First-principles data

Within DFT-r2SCAN, a helium interstitial defect in WSi2 (I4/mmm) (p(He) = 1 bar, compound formation neglected) (remark: not checked against measurements) is found to have a log10 of the equilibrium concentration of dissolved He in atoms per host atom at 100 °C of -86.8, a log10 of the equilibrium concentration of dissolved He in atoms per host atom at 400 °C of -51.1 and a log10 of the equilibrium concentration of dissolved He in atoms per host atom at 800 °C of -34.6.
The bound vacancy–helium pair in Ti (P63/mmc) (p(He) = 1 bar, vacancies in thermal equilibrium, compound formation neglected) was studied in DFT-r2SCAN (remark: not checked against measurements), where its log10 of the equilibrium concentration of dissolved He in atoms per host atom at 100 °C equals -58.0, its log10 of the equilibrium concentration of dissolved He in atoms per host atom at 400 °C equals -34.3 and its log10 of the equilibrium concentration of dissolved He in atoms per host atom at 800 °C equals -23.3.
The bound vacancy–helium pair in Pd (Fm-3m) (p(He) = 1 bar, vacancies in thermal equilibrium, compound formation neglected) was studied in PBEsol on rescaled r²SCAN geometries (remark: not checked against measurements; run without spin, though r2SCAN would give the crystal moments), where its log10 of the equilibrium concentration of dissolved He in atoms per host atom at 100 °C equals -40.8, its log10 of the equilibrium concentration of dissolved He in atoms per host atom at 400 °C equals -25.2 and its log10 of the equilibrium concentration of dissolved He in atoms per host atom at 800 °C equals -17.9.
He trapped at a vacancy in Co (P63/mmc) (ferromagnetic, vacancies in equilibrium, under 1 bar of He, if no compound forms) was studied in PBEsol on rescaled RPBE geometries (remark: not checked against measurements), where its log10 of the equilibrium concentration of dissolved He in atoms per host atom at 100 °C equals -64.2, its log10 of the equilibrium concentration of dissolved He in atoms per host atom at 400 °C equals -38.2 and its log10 of the equilibrium concentration of dissolved He in atoms per host atom at 800 °C equals -26.2.